crystal & symmetry & case & functional & remark & result \\
\hline
methylated a-SiO$_2$ (SiOCH model) with 2.8 Si-CH$_3$ and 1.4 OH per nm² & - & full inhibitor layer of aniline (bound by aniline → C6H6N* + H*, opening a bond of the surface), 1.45 nm² cell, 4.1 molecules per nm² & r²SCAN+rVV10 & one patch of a glass that a learned potential made; sensitive to the site; the layer with a gap isn't in its best packing; the slab may have a lower form; this layer may not form & diameter of the widest opening once the most weakly held molecule is removed 3.1 Å \\
thin melt-and-quench SiOCH overlayer on the (010) surface of MnP-type NiSi & - & layer of 50 atoms per nm², mean of 2 samples, 114 Å² surface cell & r²SCAN + Boltzmann transport & this method missed its lab check on pure metals; a learned potential made the layer & diffuseness 1 - p of electron scattering (share of drift momentum lost, 0 if specular) 0.847; added resistivity times thickness per surface of a thick film (averaged over current directions) 18.37 μΩ cm nm; added resistivity times thickness per surface of a thick film (current along [100]) 14.20 μΩ cm nm; added resistivity times thickness per surface of a thick film (current along [001]) 22.53 μΩ cm nm \\
Mo$_3$Al & Pm$\bar{3}$n, No. 223 & freestanding 0.46 nm thick membrane with (111) surface orientation, made, 7 atomic layers, both faces Al-terminated, 300 K, current along [10-1] & PBEsol on rescaled r²SCAN geometries & not checked against measurements & ballistic conductance per width (Fermi level shifted by -0.2 eV) 1.16 G₀/nm; ballistic conductance per width (Fermi level shifted by -0.1 eV) 1.98 G₀/nm; ballistic conductance per width (Fermi level shifted by +0.1 eV) 2.47 G₀/nm; ballistic conductance per width (Fermi level shifted by +0.2 eV) 2.55 G₀/nm \\
Sb_Ge in free-standing puckered monolayer GeS & - & - & rev-vdW-DF2 & an unsure charge correction; such values missed their lab check & transition level above valence band (-1/-2) 2.59 eV; transition level below conduction band (-1/-2) -0.94 eV; transition level relative to the vacuum level (-1/-2) -2.56 eV \\
InP & - & As$_\text{In}$ center, in its lowest form at each charge & hybrid DFT (HSE06) & - & relaxation volume (charge +2, Fermi level at the valence band top) -5.0 Å³; relaxation volume (charge +2, Fermi level at the conduction band bottom) 23.4 Å³; slope of the formation energy with tensile biaxial strain in the (001) plane (charge +2, Fermi level at the valence band top) 20 meV/%; slope of the formation energy with tensile strain under uniaxial stress along [110] (charge +2, Fermi level at the valence band top) 10 meV/% \\
hydroxylated MgO(111), with 13.1 bridging OH per nm² & - & band of the O-H stretch of weakly hydrogen-bonded OH bonded to three Mg (3 modes per cell) at the reacting site after the step O-H* + HfCl4 → O-HfCl3* + HCl, 0.9 nm² cell & r²SCAN+rVV10 & not checked against measurements; the product may have lower forms & infrared intensity (per cell, field normal to the surface) 260 km/mol \\
H-saturated Si(110) (one H bonded to each top Si atom) after 3.2 H per nm² has been adsorbed & - & 1.25 nm² cell & r²SCAN+rVV10 & a rebuilt layer, which a real surface needn't reach & mean Bader charge before the modification (lifted surface Si bonded to 1 H of the added atoms) 0.67 e; mean Bader charge after the modification (lifted surface Si bonded to 1 H of the added atoms) 2.07 e \\
NO(ads) on W(110) & - & 1.14 nm² cell & optB88-vdW//rev-vdW-DF2 & a forced packing, past saturation & mean adsorption energy per adsorbate (negative if bound) (18.4 per nm²) -1.81 eV \\
a-Ga$_2$O$_3$ & - & Ga atom (bonded to 4 O; 3.82 Å from the defect) at interstitial H (charge -1; as a hydroxyl; nearest metals Ga at 2.6 Å, Ga at 2.6 Å, Ga at 2.8 Å, Ga at 2.9 Å and Ga at 3.1 Å) & DFT (r2SCAN) & not checked against measurements; a learned potential made the glass; metals trap two of the electrons, and in HSE06 such forms are almost never as stable as charge +1; includes a lasting rearrangement of the glass; without the cell's charged background, about 0.2 eV higher per unit of positive charge; with the core hole its sign may differ & initial-state Ga 1s binding-energy shift (relative to its element's mean in the defect-free film) -0.20 eV; initial-state Ga 1s binding-energy shift (relative to the same atom without the defect) 0.13 eV \\
the gas-phase dissociation SiCl4(PMe3)⁺ (in loosely held pieces) → SiCl4⁺ + PMe3 & - & - & ωB97M-V//ωB97X-D3(BJ) & not checked against measurements & dissociation energy at 0 K 3.93 eV \\
bare NiAl (110) substrate & - & F atom (bonded to C; one of 3 alike) of intact adsorbed CF3, coverage 1.08 per nm² & PBEsol ΔSCF on r²SCAN+rVV10 geometries & its lab check passed, but had no case like this; at best metastable, as a reacted form is lower & core-level F 1s binding energy (from the Fermi level, calibrated to one measured line) 686.00 eV \\
bare Co(0001) & - & C atom (in C4H4S; bonded to H, C and S, and to Co of the surface) of reacted thiophene (rearranged), coverage 1.19 per nm² & r²SCAN+rVV10 & other products may be lower & bond length C-H 1.09 Å; bond length C-C 1.43 Å; bond length C-S 1.77 Å; bond length C-Co (to the surface) 1.98 Å; height above the adsorbate-free surface's top heavy atom 2.1 Å \\
loss of F⁻ from InF(NH$_2$)$_2$ on gas-phase electron attachment to leave neutral In(NH$_2$)$_2$ & - & - & r²SCAN-D4//ωB97X-D3(BJ) & not checked against measurements & thermochemical threshold energy at 0 K 1.50 eV \\
decomposition of surface-bound MoO$_2$Br$_2$ to surface-bound MoO$_2$Br and Br on Mo(110) already carrying 3.6 Br adatoms per nm² & - & 1.12 nm² cell & rev-vdW-DF2 & this method missed its lab check on clean surfaces' barriers; the saddle has no imaginary mode on a rigid slab; the layer rearranges into a higher form than its reference, and a lower one may exist & energy of the transition state relative to the gas-phase reactant -4.49 eV; energy of the transition state less that on the clean surface, both relative to the gas 0.69 eV \\
an isolated pair of neutral Mo and Bi atoms & - & lowest electronic state found, head-on collision, by centre-of-mass energy & scalar-relativistic Hartree-Fock & not checked against measurements & distance of closest approach (at 300 eV) 1.008 Å; distance of closest approach (at 1000 eV) 0.751 Å; distance of closest approach (at 3000 eV) 0.548 Å \\
isolated neutral As–Sn atom pair & - & lowest electronic state found, head-on collision, by centre-of-mass energy & scalar-relativistic PBE0 & not checked against measurements & distance of closest approach (at 1 eV) 1.874 Å; distance of closest approach (at 3 eV) 1.792 Å; distance of closest approach (at 10 eV) 1.623 Å; distance of closest approach (at 30 eV) 1.402 Å; distance of closest approach (at 100 eV) 1.131 Å; distance of closest approach (at 300 eV) 0.899 Å \\
Cu(111) (A1)/Ru(0001) (A3) interphase boundary containing 14.9 O atoms nm⁻² & - & listed from the bottom up, matched at 13:12 surface cells, strained by up to 1.4%, each crystal's close-packed rows turned from the last one's by 16° & DFT (r2SCAN) & an idealized interface & net Bader charge per area of the O -14.3 e/nm² \\
amorphous HfO$_2$ surface with an F coverage of 6.7 nm⁻² & - & reaction HfCl2* + F* + HCl(g) → HfCl3* + HF(g) at a top Hf atom (originally bonded to 5 F and 1 O), 1.19 nm² cell & RPBE//r²SCAN+rVV10 & not checked against measurements; a state may be metastable; one patch of a glass that a learned potential made; the surface is metastable, as it has a lower form & reaction energy of the ligand's uptake 0.37 eV \\
amorphous phase of In-Ga-Zn-O with 1:2:1 cation stoichiometry & - & Ga atom (bonded to 5 O; to 4 O without the defect; 2.99 Å from the defect) at interstitial H (charge -1; as a hydroxyl; nearest metals Ga at 2.3 Å, Zn at 2.3 Å, In at 2.6 Å, Ga at 2.8 Å and Ga at 3.0 Å) & DFT (r2SCAN) & such values missed their lab check; a learned potential made the glass; it may ionize in a larger cell; metals trap two of the electrons, and in HSE06 such forms are almost never as stable as charge +1; the sign means little, as η is near 1 & quadrupole coupling C_Q of ⁷¹Ga -10.3 MHz; field-gradient asymmetry η 0.92 \\
bare Cu(111) & - & reaction [C4H6O2]H* + RuO4 → [C4H6O2]ORuO2(OH)* at a full inhibitor layer of butanoic acid (bound by nPrCOOH → C4H7O2* + ½ H2; 6.1 per nm²), 1.48 nm² cell & r²SCAN+rVV10 & not checked against measurements & reaction energy (from the separated reactants to the adsorbed products) -1.52 eV \\
Σ3 (112)[1-10] symmetric tilt grain boundary in rock-salt TiC & - & - & LAK + Landauer transport & the same calculation in r2SCAN missed its lab check on pure metals' clean boundaries & specific resistance 31.0 fΩ m²; mean electron reflection probability 91.1 %; Landauer conductance per area 0.02941 ×10¹⁵ S/m² \\
rutile cell of 8 TiO$_2$ formula units with 2 Ti replaced with Al and 1 O atom removed & - & lowest arrangement found, (101) film strained 50% of the way to the lattice of MoO2, space group P1, the ideal rutile cell's axes, single domain at 0 K and fixed strain & r²SCAN+rVV10 with PBEsol's Born charges and ε∞ & this method missed its lab check; the cell is polar, so this may be a frozen ferroelectric's response; undoped rutile TiO2 comes out much too soft & mean static permittivity 45.1; static permittivity normal to the film 62.0; static permittivity along a 26.9; static permittivity along b 29.1; static permittivity along c 79.4 \\
gas-phase dissociative electron attachment e⁻ + SiH3(nPr) → SiH3⁻ + nPr & - & - & B2GP-PLYP-D3(BJ)//ωB97X-D3(BJ) & not checked against measurements & thermochemical threshold energy at 0 K 2.28 eV \\
gaseous WH3 & - & name: tungsten trihydride & ωB97M-V//ωB97X-D3(BJ) & - & change in the anion's energy on relaxing from the neutral's geometry -0.38 eV \\